Simulation summary

When NiSi$_{2}$(111)/TiN(111) coincidence interface with Si and Ti terminations respectively, P on a Si site (substituting for Si 2.6 Å from the interface plane, one solute atom per 0.88 nm², matched at 7:12 surface cells, rotated by 10.9°, TiN strained by -2.8% and -2.8%) is calculated with r²SCAN (remark: not checked against measurements; an idealized interface, with no sites tried inside the TiN), the solute segregation energy, referenced to a substitutional site in bulk NiSi$_{2}$ (negative values favour segregation) is -0.03 eV.